{"compound": "Σ3 (111) symmetric tilt grain boundary about the [1-10] axis in CsCl-type NiAl, with S substituting for Ni", "system": "boundary loaded with 1.76 solute atoms per nm²", "method": "PBEsol", "remark": "not checked against measurements", "segregation energy at the most favourable site relative to the corresponding bulk NiAl site, negative if bound [eV]": -1.36}